First-principles data

According to LDA, rhombohedral MgSrF2 (space group R-3m) has a volume of 17.8 Å³/atom.
According to PET-OMAD-S (machine-learned potential), rhombohedral TaW2B6 (space group R-3m) (-1.5% axial strain in the [11-20] direction) has a lowest optical phonon at the zone centre (negative if imaginary) of 89.36 cm⁻¹.